DFT results

crystal & symmetry & case & method & result \\
\hline
silicon(1 1 1) & - & hydrogen-terminated film, 6.3 Å thick & PET-MAD-S 1.6 (machine-learned potential) & surface energy relative to the bulk and H2 molecules 0.198 J/m² \\
SnPbSi3Ge5 & P1 & - & HSE06@PBE & calculated band gap 0.71 eV \\